PBE run on Sr2Pd4As2SbP (P4mm), 1 + 1 superlattice finished: computed Eg = 0.00 eV
PBEsol run on SnTiO4 (Cmmm, no. 65), superlattice period 3 + 3 finished: computed Eg = 1.83 eV
r²SCAN+D3(BJ) run on SnSSe, atomically thin sheet finished: computed Eg = 1.33 eV
PBEsol0 run on Na2Mg2SbAs (Pmma), 1 + 1 superlattice finished: computed Eg = 2.31 eV